Computed values

compound  symmetry  functional  remark  mixing enthalpy with respect to R-3m Mg₆As₃P and R-3m Mg₆As₃Bi [meV atom⁻¹]
rhombohedral Mg₁₂As₆BiP  R-3m  PBE  doubtful: it includes the strain energy of another functional's geometry  13.93